First-principles data

Task: estimate the LDA result for Al2InGaO6 (space group P-3m1) (+2.25% uniaxial strain along [0001]).
Answer: mean transverse strain -0.537 %

Task: estimate the PBEsol result for AlGaInP3 (space group P3m1) ((0001) in-plane biaxial strain of +2%).
Answer: calculated smallest direct gap 0.930 eV

Task: estimate the PBEsol result for BaI2 (space group Pnma) (remark: without LO-TO splitting).
Answer: highest zone-center phonon 110 cm-1

Q: What does PBE give for TaSc2SbN4 (space group P-6m2)?
A: The density of states within about 0.2 eV of the Fermi level is 0.220 states/eV per atom.